DFT results

monoclinic ordered BiInSe2Te0.25S0.75 in Pm, no. 6 / r²SCAN0 / theoretical smallest direct gap: 1.692 eV
orthorhombic CrSi2 in Fddd, no. 70, +2.25% shear deformation between [010] and [100] / DFT-HSE06 / theoretical smallest direct gap: 1.075 eV / median energy of the optical transitions: 4.165 eV / energy relative to the unstrained cell: 3.496 meV/atom / shear stress: 4.381 GPa [measured: unstrained CrSi2 (P6222): smallest direct gap = 0.67 eV (optical absorption)]
CuSnCl3 in Pm / DFT-PBEsol / theoretical smallest direct gap: 1.953 eV
orthorhombic ordered InTe0.5S0.5 in Ima2, no. 46, +1.2% equibiaxial strain in (001) / rev-vdW-DF2 (remark: doubtful: the gap is so narrow that the bands may be crossed or inverted) / theoretical smallest direct gap: 0.020 eV